BiHgLi in No. 216 by r²SCAN+rVV10 -> total DOS at the Fermi energy calculated with SOC 0.10 per eV per atom
SnLa4Te3 in No. 139 by r²SCAN+rVV10 -> total DOS at the Fermi energy calculated with SOC 0.45 per eV per atom
AuTaZr in No. 129 by r2SCAN -> total DOS at the Fermi energy calculated with SOC 0.81 per eV per atom
Ir3Mn2Ti in No. 65 by r2SCAN -> total DOS at the Fermi energy calculated with SOC 0.36 per eV per atom, binding energy per atom relative to free atoms (SOC included) 5.69 eV per atom